DFT results

At the r2SCAN molecular dynamics level, the recoil ejection of N from the surface of adsorbate-free GaN(101̄0) (N bonded to 4 Ga atoms of the slab and 0.91 Å lower than the highest atom, initial velocity along the outward normal, 0.99 nm² supercell, T = 0 K) (remark: not checked against measurements) shows an estimated asymptotic outward kinetic energy of N for an initial recoil energy of 9.16 eV of 0.11 eV and an estimated asymptotic outward kinetic energy of N for an initial recoil energy of 11.72 eV of 3.08 eV.